clean TiSi2(001) with the C54 structure, reaction Ru(tmm)(CO)3 → Ru(tmm)(CO)2* + CO* (Ru(tmm)(CO)3 = tricarbonyl(trimethylenemethane)ruthenium) at a full inhibitor layer of acetic acid (bound by AcOH → C2H3O2* + H*; 3.2 per nm²), less one molecule per cell,, supercell area of 1.57 nm² by optB88-vdW//r2SCAN+rVV10 (remark: not checked against measurements; a spectator ligand has slipped on or left its metal; the slab has a lower form) => reaction energy (from the separated reactants to the adsorbed products) -0.35 eV
F-covered W(110) (8.0 F atoms per nm² on the terrace), etch step *WF4 + *F → WF5(g) (the W is an adatom, and takes F from the terrace), cell area 1.13 nm² by rev-vdW-DF2//r2SCAN+rVV10 (remark: not checked against measurements; the open-shell product is less sure) => reaction energy (to the separated products) 3.77 eV, desorption energy of the gaseous product 3.14 eV
BPSG oxide with atomic ratios B/Si = 3/14 and P/Si = 2/14 (simulation cell Si28B6P4O75), reaction B-O + HF → B-F + H-O of one molecule with one B-O bond, for cleavage of an individual 1.36 Å B–O bond chosen for a low-lying transition state, target B bearing 3 O, departing O shared by 1 B and 1 Si, bridging angle 139° by rev-vdW-DF2 on r2SCAN+rVV10 geometries (remark: the same calculation in r2SCAN+rVV10 missed its lab check on reaction energies; the glass is a bond-switching model; the attacked bond doesn't fully break) => reaction energy (from the free gas and the empty glass, negative if favourable) -0.19 eV
amorphous TiO2 surface with an OH density of 4.1 nm⁻², reaction MoCl5 → MoCl4* + Cl* at a full inhibitor layer of acetylacetone (enol) (bound by Hacac + OH* → C5H7O2* + H2O; 2.0 per nm²), supercell area of 1.46 nm² by rev-vdW-DF2//r2SCAN+rVV10 (remark: not checked against measurements; in the adsorbed product the ligand only bridges to the surface; one patch of a glass that a learned potential made) => reaction energy (from the separated reactants to the adsorbed products) -1.18 eV
dissociation step *CHCHCHCHCCH → *CHCHCHCCH + *CH on the Al-terminated (001) facet of theta-phase CuAl2 by rev-vdW-DF2 (remark: not checked against measurements) => reaction energy (each species adsorbed separately) 0.01 eV
H2* dissociation to 2 H* on Mo(110) pre-covered with 7.1 F atoms/nm², A = 1.12 nm² by rev-vdW-DF2 (remark: not checked against measurements; the layer rearranges into a higher form than its reference, and a lower one may exist) => reaction energy (each species adsorbed separately) -0.79 eV
reaction Ti(CH3CH(CH3)O)(NH)* → Ti(CH3CH(CH3)O)* + NH* on N/Ti-terminated TiN(100) by RPBE//rev-vdW-DF2 (remark: this method puts whole depositions too far uphill) => reaction energy (each species adsorbed separately) 2.24 eV
*Hf(NH2)Br → *Hf(NH)Br + *H on the Hf/N-terminated HfN(100) facet by rev-vdW-DF2 (remark: this method puts whole depositions too far uphill; the program warned about an electronic state) => reaction energy (each species adsorbed separately) -0.30 eV
CHOH* → CH* + OH* on Cu(111) by RPBE//rev-vdW-DF2 (remark: not checked against measurements) => reaction energy (each species adsorbed separately) 0.12 eV
α-cristobalite SiO2(101) with 4.9 single silanols per nm², reaction O-Mg(C5H5)* + NH3 → O-Mg(NH2)* + CpH (co-reactant's ligand exchange; following O-H* + MgCp2 → O-Mg(C5H5)* + CpH; the grafted Mg is bonded to one O and one OH of the surface), 1.63 nm² cell by rev-vdW-DF2//r2SCAN+rVV10 (remark: not checked against measurements; other bonds change too) => reaction energy (from the separated reactants to the separated products) -0.70 eV, reaction energy (from the separated reactants to the adsorbed products, before desorption) -1.18 eV, desorption energy of the gaseous product 0.48 eV
amorphous Al2O3 surface with an OH density of 7.2 nm⁻², reaction [C4H9O3P]H* + MoOCl4 → [C4H9O3P]MoOCl3* + HCl at a full inhibitor layer of butylphosphonic acid (bound by BuPO3H2 + OH* → PC4H10O3* + H2O; 5.4 per nm²), less one molecule per cell,, supercell area of 1.11 nm² by rev-vdW-DF2//r2SCAN+rVV10 (remark: not checked against measurements; a chelated product may be lower; one patch of a glass that a learned potential made; the reference layer relaxed to a lower form; the slab has a lower form) => reaction energy (from the separated reactants to the adsorbed products) -0.44 eV, reaction energy (from the separated reactants to the separated products) -0.30 eV
SiF2* dissociation to SiF* + F* at the (211) surface of iridium by optB88-vdW//rev-vdW-DF2 (remark: not checked against measurements) => reaction energy (each species adsorbed separately) 0.21 eV
Ta(NH3)I3(ads) → Ta(NH3)I2(ads) + I(ads) on ε-TaN(10-11) (N termination) by r2SCAN+rVV10//rev-vdW-DF2 (remark: this method puts whole depositions too far uphill) => reaction energy (each species adsorbed separately) -0.69 eV
OOH* dissociation to OH* + O* at the (0001) surface of ruthenium by optB88-vdW//rev-vdW-DF2 (remark: not checked against measurements; a bond is so stretched that an adsorbate may be little more than its pieces) => reaction energy (each species adsorbed separately) -3.74 eV
amorphous Si3N4 with 4.3 NH2 and 4.3 NH per nm², reaction N-H* + Si2Cl6 → N-Si(SiCl3)Cl2* + HCl, 1.16 nm² cell by HSE06-D3(BJ)//r2SCAN+rVV10 (remark: not checked against measurements; its edge-sharing tetrahedra may be unusually reactive; one patch of a glass that a learned potential made; the adsorbed by-product has given its proton to another atom; the slab has a lower form) => reaction energy (from the separated reactants to the adsorbed products) -1.52 eV, desorption energy of the gaseous product 0.93 eV
elementary step HCOO* → CO2* + H* on F-covered Rh(111) with 11.9 preadsorbed F atoms per nm², A = 1.01 nm² by optB88-vdW//rev-vdW-DF2 (remark: not checked against measurements) => reaction energy (each species adsorbed separately) -0.45 eV
surface reaction CH2CHCH* → CHCHCH* + H* on the Ni-terminated δ-Ni2Si(100) surface (axes b < a < c) by optB88-vdW//rev-vdW-DF2 (remark: not checked against measurements) => reaction energy (each species adsorbed separately) 0.14 eV
hydroxylated monoclinic HfO2(-111) with 2.3 terminal OH, 2.3 bridging OH and 2.3 H2O per nm², etch step *Hf + *OH + HBr(g) → *Hf-Br + H2O(g) (HBr turning OH into H2O), cell area 1.31 nm² by RPBE//r2SCAN+rVV10 (remark: not checked against measurements) => reaction energy (from the separated reactants to the separated products) -0.53 eV, reaction energy (from the separated reactants to the adsorbed products, before desorption) -0.89 eV, desorption energy of the gaseous product 0.36 eV
CH2NH2* → CH2NH* + H* on the Al-terminated Al3Ti(110) surface by RPBE//rev-vdW-DF2 (remark: not checked against measurements) => reaction energy (each species adsorbed separately) 0.51 eV
amorphous WO3 with an OH density of 4.1 nm⁻², as a model of native W oxide, reaction Mo(C6H6)2 → Mo(C6H6)* + C6H6, supercell area of 1.46 nm² by optB88-vdW//r2SCAN+rVV10 (remark: not checked against measurements; a structure isn't fully relaxed; may be too low, as electrons probably enter the slab's coarsely sampled conduction band; one patch of a glass that a learned potential made) => reaction energy (from the separated reactants to the separated products) -0.58 eV
the reaction SiCl4* → SiCl3* + Cl* on Si-terminated CoSi2(111) by RPBE//rev-vdW-DF2 (remark: not checked against measurements) => reaction energy (each species adsorbed separately) -0.33 eV
reaction CpH* → (Cp)* + H* on Si-terminated tetragonal MoSi2(112) by r2SCAN+rVV10//rev-vdW-DF2 (remark: not checked against measurements; the surface itself rearranges) => reaction energy (each species adsorbed separately) 0.23 eV
otherwise clean Si(001)-2×1 at ε∥ = +3.0%, reaction SiH2* → SiH* + H* (decomposition of an adsorbed fragment; the group's H moves to a surface Si atom that is bonded to its site) bridging neighbouring atoms of two dimers in one row (Si and Si), surface supercell of 2.51 nm² by HSE06-D3(BJ)//r2SCAN+rVV10 (remark: not checked against measurements; a bare dimer is flat rather than buckled in some state; a state with two lone dangling bonds may have a lower, spin-polarized form; on this stretched face a flat dimer may be lower; the reference surface isn't in its lowest form) => reaction energy 0.14 eV
the reaction CH2CHCH* → CHCHCH* + H* on Ni/Si-terminated NiSi(111) by rev-vdW-DF2 (remark: not checked against measurements) => reaction energy (each species adsorbed separately) -0.31 eV
reaction of Co(tmeda)Cl2* with Al(CH3)3* to form Co(tmeda)Cl* and Al(CH3)3Cl* on Al/Co-terminated CoAl(110), tmeda: tetramethylethylenediamine by rev-vdW-DF2 (remark: this method puts whole depositions too far uphill) => reaction energy (each species adsorbed separately) -0.27 eV
4H-SiC(000-1) with single-bilayer steps and hydrogen passivation everywhere but the reaction site, reaction SiCl2(g) → SiCl2* (addition to dangling bonds; the Si atom bridges the two sites) at an atom of a step's edge and a top atom bonded to it (bare Si and bare C), surface supercell of 2.62 nm² by HSE06-D3(BJ)//r2SCAN+rVV10 with a ωB97M-V cluster correction (remark: not checked against measurements) => reaction energy (from the separated reactants to the product) -2.37 eV
glassy Hf2Si2O5N2, reaction Hf-N + HF → Hf-F + H-N of one molecule with one Hf-N bond, at a 2.22 Å scissile bond chosen as representative, where the attacked hafnium has 3 O and 4 N ligands and the leaving nitrogen binds 4 Hf, its other bonds at 94°, 112° and 113° to this one by r2SCAN on r2SCAN+rVV10 geometries (remark: the same calculation in r2SCAN+rVV10 missed its lab check on reaction energies; a learned potential made the glass; other bonds change too; the search is unsure in glasses with a metal; the molecule splits at another bond first; the attacked bond doesn't fully break) => reaction energy (from the free gas and the empty glass, negative if favourable) -0.57 eV
amorphous Ta2O5 with 4.7 OH per nm², reaction O-H* + HfCl4 → O-HfCl3* + HCl at a full inhibitor layer of acetylacetone (enol) (bound by Hacac + OH* → C5H7O2* + H2O; 3.1 per nm²), less one molecule per cell,, 1.27 nm² cell by r2SCAN+rVV10 (remark: not checked against measurements; one patch of a glass that a learned potential made; the slab has a lower form) => reaction energy (from the separated reactants to the adsorbed products) -1.80 eV, reaction energy (from the separated reactants to the separated products) -1.46 eV
Mo(C6H6)(NH2)_ads → Mo(C6H6)_ads + NH2_ads on Mo2N(001) (β phase, Mo/N surface termination) by rev-vdW-DF2 (remark: this method puts whole depositions too far uphill) => reaction energy (each species adsorbed separately) 0.33 eV
SiH3SiH2SiH2* → SiH3SiH2* + SiH2* on Ru/Si-terminated RuSi(110) with the CsCl structure by r2SCAN+rVV10//rev-vdW-DF2 (remark: not checked against measurements; an adsorbate has partly split; a bond is so stretched that an adsorbate may be little more than its pieces) => reaction energy (each species adsorbed separately) 0.18 eV
hydroxylated monoclinic ZrO2(-111), with 4.5 bridging OH per nm², reaction O-H* + HfCl4 → O-HfCl3* + HCl at a full inhibitor layer of butanal (bound by butanal + H* → C4H9O*; 3.0 per nm²), less one molecule per cell,, 1.33 nm² cell by r2SCAN+rVV10 (remark: not checked against measurements) => reaction energy (from the separated reactants to the separated products) -1.49 eV
wurtzite CoO(0001) with 5.7 bridging OH per nm² (a model of cobalt's native oxide), reaction MoCl5 → MoCl4* + Cl* at a full inhibitor layer of acetylacetone (enol) (bound by Hacac + OH* → C5H7O2* + H2O; 2.8 per nm²), 1.40 nm² cell by optB88-vdW//r2SCAN+rVV10 (remark: not checked against measurements; its electronic state is in doubt; other bonds change too; this method nearly closes the oxide's gap) => reaction energy (from the separated reactants to the adsorbed products) -2.77 eV